Simulation summary

Task: estimate the G0W0@ωB97X-D3(BJ)//ωB97X-D3(BJ) result for gaseous SOF2 (name: thionyl fluoride).
Answer: negative of the energy of occupied level 7 relative to vacuum, counted from the highest, degenerate levels grouped 19.2 eV

Q: What does G0W0@ωB97X-D3(BJ)//ωB97X-D3(BJ) give for gaseous SiMe2(OMe)2 (name: dimethoxydimethylsilane)?
A: The negative of the energy of occupied level 7 relative to vacuum, counted from the highest, degenerate levels grouped is 14.2 eV, the negative of the energy of occupied level 8 relative to vacuum, counted from the highest, degenerate levels grouped is 14.5 eV, the negative of the energy of occupied level 9 relative to vacuum, counted from the highest, degenerate levels grouped is 15.3 eV, the negative of the energy of occupied level 10 relative to vacuum, counted from the highest, degenerate levels grouped is 15.7 eV, the negative of the energy of occupied level 11 relative to vacuum, counted from the highest, degenerate levels grouped is 15.9 eV and the negative of the energy of occupied level 12 relative to vacuum, counted from the highest, degenerate levels grouped is 16.4 eV.

Task: estimate the G0W0@ωB97X-D3(BJ)//ωB97X-D3(BJ) result for gaseous Mo(Me-amd) (name: (N,N'-dimethylacetamidinato)molybdenum) (remark: not checked against measurements).
Answer: negative of the energy of occupied level 7 relative to vacuum, counted from the highest, degenerate levels grouped 8.8 eV, negative of the energy of occupied level 8 relative to vacuum, counted from the highest, degenerate levels grouped 9.9 eV, negative of the energy of occupied level 9 relative to vacuum, counted from the highest, degenerate levels grouped 10.3 eV, negative of the energy of occupied level 10 relative to vacuum, counted from the highest, degenerate levels grouped 11.1 eV, negative of the energy of occupied level 11 relative to vacuum, counted from the highest, degenerate levels grouped 11.4 eV and negative of the energy of occupied level 12 relative to vacuum, counted from the highest, degenerate levels grouped 11.5 eV

Q: What does G0W0@ωB97X-D3(BJ)//ωB97X-D3(BJ) give for gaseous AlHMe (name: hydrido(methyl)aluminium) (remark: not checked against measurements)?
A: The negative of the energy of occupied level 7 relative to vacuum, counted from the highest, degenerate levels grouped is 14.2 eV and the negative of the energy of occupied level 8 relative to vacuum, counted from the highest, degenerate levels grouped is 22.1 eV.